First-principles data

| compound | symmetry | system | theory | remark | result |
|---|---|---|---|---|---|
| La3Y2LuO9 | P3m1, trigonal | - | MACE-MPA-0+D3(BJ) (machine-learned potential) | - | formation energy -3.69 eV per atom |
| Ga6N3As2Sb | Cm | - | SOGGA | doubtful: it includes the strain energy of another functional's geometry | formation energy -0.13 eV per atom |
| SrCa3Cu4 | P3m1, trigonal | ε_[1-100] = +2%, uniaxial | HSEsol | - | density of states within about 0.2 eV of the Fermi level 0.438 states/eV per atom |
| Heusler VFe2Al | - | (001) plane strained biaxially by -0.5% | GGA-PBEsol | - | volume 11.1 Å³ per atom |